Crystal; Symmetry; System; Method; Remark; Result
clean (110) surface of molybdenum; -; "reaction MoCl5 → MoCl4* + Cl* at a full inhibitor layer of bis(dimethylamino)dimethylsilane (bound by SiMe2(NMe2)2 → SiC6H17N2* + ½ H2; 2.0 per nm²), 1.54 nm² cell, gas at 10 Pa"; transition-state theory on optB88-vdW//r²SCAN+rVV10; "not checked against measurements; from a constrained structure, not a true saddle; the inhibitors move aside, over an unknown barrier; with estimated vibrations"; log10 γ (γ = reaction probability per collision) at 400 °C 0.0
splitting of surface-bound CO2 into surface-bound CO and one oxygen adatom on the (001) face of beta-Mo2N terminated by molybdenum and nitrogen; -; -; harmonic transition-state theory on optB88-vdW//rev-vdW-DF2; "the same calculation in rev-vdW-DF2 missed its lab check on barriers; the barrier may be too low, as DFT didn't follow the whole path"; "decadic logarithm of the forward rate coefficient in s⁻¹ at 200 °C 7.5; decadic logarithm of the forward rate coefficient in s⁻¹ at 300 °C 8.5; decadic logarithm of the forward rate coefficient in s⁻¹ at 400 °C 9.2; common logarithm of the rate constant of the back reaction in s⁻¹ per site, at 300 °C and unit coverages 5.4; log10 of the reactive sticking coefficient at 300 °C 0.0"
the third intermediate in the aqueous cleavage of the In-O bond of [In(OH)3-OSi(OH)3]⁻ (a cluster model of a silicate of In) by HF2⁻; -; "3 further explicit waters, etchant at 1 mol/L, a path on which the metal first binds the new group; at this point: with the bond whole and a new group other than water on the metal"; B3LYP-D4/C-PCM; continuum solvation is poor at so high a charge; indium–oxygen separation along the bond to the leaving group 2.474 Å
Si-doped t-ZrO2 (P42/nmc) with 6.25% cation substitution and 1.56% of O sites vacant, the vacancies left uncompensated; -; stress-free, one quasi-random Zr30Si2O63 cell; DFT-PBEsol; the same calculation in r2SCAN+rVV10 missed its lab check; energy relative to the polar orthorhombic Pca2_1 phase -29.5 meV per formula unit
electron-impact ionization of GaH3(AsH3)(g) with fragmentation (ion: GaH3⁺ as weakly associated fragments, neutral: AsH3, outgoing electrons: 2); -; -; ωB97M-V//ωB97X-D3(BJ); not checked against measurements; Eth (thermochemical, 0 K) 10.58 eV
the gas-phase dissociation SiH3(NHMe) → SiH3 + NHMe; -; -; B2GP-PLYP-D3(BJ)//ωB97X-D3(BJ); not checked against measurements; bond cleavage energy at 0 K 4.04 eV
C2H4 adsorbed on the Ir (211) facet; -; -; rev-vdW-DF2; this method missed its lab check; "E_ads (negative if bound) -2.01 eV; ΔE_form (ref. CH4(g) and H2(g)) 0.34 eV"
α-Si3N4; P31c; Ce on Si's site, on the 6c site with 4 N neighbours at a mean 1.74 Å; G0W0@r²SCAN + r²SCAN relaxation energies; "less sure for a partly filled d or f shell; the host's gap may be too narrow; not converged with the cell's size; not checked against measurements"; (0/+) charge transition level above the VBM 0.24 eV
a-InGaZnO4; -; "Ga atom (bonded to 4 O; 3.24 Å from the defect) at interstitial H (charge +1; as a hydroxyl; nearest metals In at 2.3 Å, Ga at 2.4 Å, In at 2.5 Å, Ga at 2.6 Å and Ga at 2.9 Å)"; DFT-r2SCAN; "such values missed their lab check; a learned potential made the glass"; "⁷¹Ga quadrupole coupling C_Q (eQV_zz/h) 15.7 MHz; electric field gradient asymmetry parameter 0.38"
HfO2 in the polar orthorhombic Pca2_1 structure with Y replacing 12.5% and Ti replacing 6.25% of the cations, charge-balanced by vacancies on 3.12% of the O sites; -; stress-free, one quasi-random Hf26Y4Ti2O62 cell, single domain, axis 1 the long one and 3 along the polarization as counted from fluorite; r²SCAN+rVV10; the polar phase is strongly distorted; "clamped-ion contribution to the piezoelectric constant e33 0.44 C/m²; e33 (internal-strain contribution) -1.09 C/m²; frozen-ion elastic constant C33 449 GPa"
Al_Hf–V_O complex at the 180° (010) domain wall in orthorhombic Pca2_1 Hf0.5Zr0.5O2; -; with the tetragonal pattern kept and the polar layers in register, cations ordered in planes that alternate along c, charge +1, defect at (0, 0, 0) and (0.25, -0.25, -0.25) of the non-polar parent's cell, 3-fold O site, one defect per 53 Å² of wall; r²SCAN+rVV10; "not checked against measurements; uncorrected for its images' field, which can attract the wall"; magnitude of the energy change of the defect from one domain to the other 0.139 eV
diamond cubic Si; Fd-3m, No. 227; Mg_Si center, net spin 3 μB at charge +1 and 2 μB at charge 0; DFT-r2SCAN; "the spin is unsure; one charge would lose its carrier to a band; such barriers missed their lab check, and real ones can be far lower"; "classical barrier to hole trapping by the defect in charge state 0, from configuration-coordinate curves 0.01 eV; Eb (Marcus), hole capture, q = 0 0.01 eV"
Al(CH3CH(CH2)CH3)2Cl adsorbed on Al/Sc-terminated Al3Sc(111); -; -; r²SCAN+rVV10//rev-vdW-DF2; the same calculation in rev-vdW-DF2 missed its lab check on binding energies; "harmonic free energy of adsorption at 10 Pa and 200 °C -0.49 eV; harmonic free energy of adsorption at 10 Pa and 300 °C -0.19 eV; harmonic free energy of adsorption at 10 Pa and 400 °C 0.11 eV"
orthorhombic palladium silicide PdSi; Pnma, No. 62; randomly distributed substitutional Pd on Si sites, 6.2 per 100 lattice sites, or 12% of the Si sites, atoms at rest, averaged over directions; PBEsol + Kubo-Greenwood; "not checked against measurements; a cell changed shape, which a film might not allow"; "residual resistivity ρ0 95.7 μΩ cm; specific residual resistivity of the defects ρ0/c 15 μΩ cm per % of sites"
elementary step RuH(PF2)(PF3)* + * → Ru(PF2)(PF3)* + H* on Ru(0001); -; -; rev-vdW-DF2; this method missed its lab check; Ea from the adsorbed reactant 0.22 eV
amorphous phase of In-Ga-Zn-O with 2:1:2 cation stoichiometry; -; "O atom (of a hydroxyl; neighbours Ga at 2.04 Å (which has 5 O), Ga at 2.07 Å (5 O), Zn at 2.13 Å (5 O); H at 0.974 Å; 0.97 Å from the defect) at interstitial H (charge +1; as a hydroxyl; nearest metals Ga at 2.3 Å, Zn at 2.4 Å, Ga at 2.5 Å, Ga at 2.9 Å and In at 3.3 Å)"; DFT-r2SCAN; "not checked against measurements; a learned potential made the glass; includes a lasting rearrangement of the glass; without the cell's charged background, about 0.2 eV higher per unit of positive charge; with the core hole its sign may differ"; "ΔEB(O 1s, initial state) with respect to the pristine-film O average 1.21 eV; defect-induced initial-state shift in the O 1s binding energy of the same atom 1.03 eV"
CH-covered Si-terminated TiSi(210) surface (cell axes b < c < a); -; 0.97 nm² cell; RPBE//rev-vdW-DF2; not checked against measurements; "integral formation energy per adsorbate at 1.0 nm⁻², CH4(g)/H2(g) references 1.60 eV; integral formation energy per adsorbate at 4.1 nm⁻², CH4(g)/H2(g) references 1.66 eV; integral formation energy per adsorbate at 6.2 nm⁻², CH4(g)/H2(g) references 1.78 eV; integral formation energy per adsorbate at 8.2 nm⁻², CH4(g)/H2(g) references 1.87 eV; integral formation energy per adsorbate at 10.3 nm⁻², CH4(g)/H2(g) references 1.97 eV; integral formation energy per adsorbate at 12.3 nm⁻², CH4(g)/H2(g) references 2.10 eV"
CH3NH2 adsorbed on Cu(111); -; -; rev-vdW-DF2; this method missed its lab check; "E_ads (negative if bound) -0.83 eV; formation energy w.r.t. CH4(g) + NH3(g) + H2(g) 0.21 eV"
HF2⁻-mediated Si–N bond scission in the SiCN model cluster Si(CH3)(NH2)2-NHSiH3 in water; -; 3 further explicit waters, etchant at 1 mol/L, associative path; B3LYP-D4/C-PCM; "this method missed its lab check; probably overstates the barrier, as another protonated group would leave first; ωB97M-V's Si-N barriers are far below those from measured etch rates"; increase in Gibbs energy at 25 °C across the pair of points setting the barrier in ωB97M-V 64.9 kJ/mol
protonolysis reaction TaCl5(g) + N2H4(g) → Ta(NH2NH)Cl4(g) + HCl(g); -; -; r²SCAN-D4//ωB97X-D3(BJ); the same calculation in ωB97M-V missed its lab check on activation energies; 298 K enthalpy of the transition structure for elementary step 1 of 2 on the singlet PES relative to infinitely separated reactants -15.5 kJ/mol
gas-phase dissociative ionization e⁻ + GaF3(NHMe2) → GaF3⁺ + HNMe2 + 2 e⁻; -; -; ωB97M-V//ωB97X-D3(BJ); not checked against measurements; Eth (thermochemical, 0 K) 15.65 eV
(100)-oriented germanium (2x1 reconstruction, each dimer atom passivated by one hydrogen atom); -; ordered monolayer of the alkene C13H26 (Ge-H* + R-CH=CH2 → Ge-CH2CH2R*, R = undecyl), 3.13 molecules per nm², 1 per cell; rev-vdW-DF2; not checked against measurements; "per-molecule reaction energy ΔEr (from the uncoated surface and gaseous reactant, ΔEr < 0 favorable) -2.22 eV; grafting energy per unit area from the vapour onto the ungrafted surface (negative = favourable) -6.9 eV/nm²"
HfZrO4; Pc; interstitial S, an ordered alloy, in the lowest form on its migration path; DFT-r2SCAN; "a rival form or path lies close; not checked against measurements"; "ΔV_rel (q = +2, EF = EV) 14.6 Å³; relaxation volume of the defect with charge +2, electron chemical potential at the CBM 18.8 Å³"
erbium-doped ZrO2, monoclinic P21/c polymorph, 6.25% cation-site substitution, 1.56% of O sites vacant as compensation; -; stress-free, one quasi-random Zr30Er2O63 cell; DFT (LDA); "not checked against measurements; 4f levels left out"; calculated band-gap energy (counting any defect levels) 3.5 eV
amorphous phase of In-Ga-Zn-O with 2:1:1 cation stoichiometry; -; "In atom (bonded to 5 O and 1 H; to 6 O without the defect; 2.36 Å from the defect) at an O vacancy holding two H (charge +2; as one H on metal and a hydroxyl; the missing O was bonded to 3 In and 1 Zn; nearest metals Zn at 1.8 Å, In at 2.1 Å, In at 2.4 Å, In at 2.4 Å and Ga at 3.8 Å)"; LAK on r²SCAN geometries; "such values missed their lab check, which had only other elements; a learned potential made the glass"; ¹¹⁵In nuclear quadrupole coupling constant (C_Q) 306 MHz
interstitial hydrogen near the SiO2-on-Si0.75Ge0.25(110) interface, Si0.75Ge0.25 strained to Si; -; 5.2 Å into the amorphous SiO2 from interface 2, bonded to 1 O at charge +1, bonded to 1 Si at charge -1; DFT-HSE06; one site in one model; "net spin polarization N↑ − N↓ in charge state +1 0.00 μB; shortest bond distance from the H atom, to a neighbouring O, charge state +1 1.029 Å; IAO atomic charge of H for the defect in charge state +1 0.42 e"
isolated system of one neutral nitrogen atom and one neutral platinum atom; -; lowest electronic state found, classical scattering by the repulsive part of the potential, N striking Pt at rest, by laboratory energy; scalar-relativistic r²SCAN; not checked against measurements; "nuclear stopping cross section at 107 eV 36.1 eV Å²; nuclear stopping cross section at 322 eV 68.3 eV Å²; nuclear stopping cross section at 1072 eV 120 eV Å²; nuclear stopping cross section at 3215 eV 172 eV Å²"
gas-phase dissociative electron attachment e⁻ + W(vinyl)Cl5 → WCl5 + C2H3⁻; -; -; r²SCAN-D4//ωB97X-D3(BJ); not checked against measurements; Eth (thermochemical, 0 K) 1.01 eV
amorphous MoO3 with 4.1 OH per nm² (a model of molybdenum's native oxide); -; "H2O adsorbed on a full inhibitor layer of aniline (bound by aniline + OH* → C6H6N* + H2O; 2.7 per nm²), 1.46 nm² cell, gas at 10 Pa"; transition-state theory on rev-vdW-DF2//r²SCAN+rVV10; "r2SCAN+rVV10 missed its lab check on layers' densities and losses; one patch of a glass that a learned potential made"; log10 of the equilibrium fractional coverage by the intact molecule at 250 °C, ignoring reactions -8.4
3C-SiC; F-43m; Cl on C's site, in its lowest form at each charge; DD-r²SCAN; not checked against measurements; "(+/2+) charge transition level above the VBM 2.10 eV; shift per unit pressure of the (+2/+1) defect level measured from the valence band edge, ET − EV 2 meV/GPa; shift per unit pressure of the (+2/+1) trap depth measured from the conduction band edge, EC − ET -4 meV/GPa"
gas-phase dissociation Et2S → CH3CH2SCH2CH2 + H; -; parent molecule: diethyl sulfide; CCSD(T)//ωB97X-D3(BJ); not checked against measurements; bond cleavage energy at 0 K 4.25 eV
gas-phase dissociative electron attachment e⁻ + tBuNHNH2 → NHtBu⁻ + NH2; -; parent molecule: tert-butylhydrazine; B2GP-PLYP-D3(BJ)//ωB97X-D3(BJ); not checked against measurements; Eth (thermochemical, 0 K) 1.88 eV